DFT results

## N1 V1 W1 (P31m, no. 157)
GGA-PBEsol results
density of states N(E) averaged over approximately EF ± 0.2 eV: 0.720 states/eV per atom
polycrystalline shear modulus in the Voigt-Reuss-Hill approximation: 158.3 GPa
Hill-averaged Young's modulus: 407.8 GPa
c11: 533.9 GPa
c12: 191.0 GPa
c13: 249.3 GPa

## S7 Se1 Ti2 W2 (P3m1, no. 156), -1.5% (0001) biaxial strain
r2SCAN+D3(BJ) results
atomic volume: 18.4 Å^3/atom

## Mg3 S4 Te2 Zn3 (P3m1, no. 156)
HSE results
enthalpy of formation: -1.00 eV/atom

## Cr1 Mo2 W1 (F-43m, no. 216), -1.5% (001) biaxial strain
DFT-LDA results
remark: without LO-TO splitting
highest optical phonon frequency at Γ: 276 cm-1

## Co1 Cu1 Ga2 Ni1 (P3m1, no. 156)
HSE results
remark: without LO-TO splitting
highest optical phonon frequency at Γ: 285 cm-1

## Ag2 Ru1 Zr1 (P4/mmm, no. 123)
GGA-PBEsol results
computed bandgap energy: 0.00 eV

## Mg2Hg3Zn3Se8 (P3m1)
r²SCAN results
remark: doubtful
isotropic average of the lattice thermal conductivity tensor at 300 K: 1.122 W/m·K
lattice contribution to the c-axis thermal conductivity at 300 K: 0.240 W/m·K
average κL at 300 K (isotopically pure): 1.149 W/m·K

## Ag1 O2 Sr1 (P4/mmm, no. 123)
DFT-LDA results
remark: doubtful: it includes the strain energy of another functional's geometry
enthalpy of formation: -1.77 eV/atom

## Al2 In3 Sb6 Sc1 (Pmm2, no. 25)
HISS results
electron band mass: 0.34 m_0

## Al1 Cu1 O4 Si1 (Imma, no. 74)
MACE-MPA-0 (machine-learned potential) results
atomic volume: 9.7 Å^3/atom

## Ag2 Br3 I1 Na2 (P4/mmm, no. 123)
GGA-PBEsol results
remark: doubtful: the cell and its end members may not have kept one structure
mixing enthalpy with respect to Pm-3m Na4Br3I and Pm-3m Ag4Br3I: 26.48 meV/atom

## thoreaulite (SnTa2O6)
HSE results
computed bandgap energy: 3.12 eV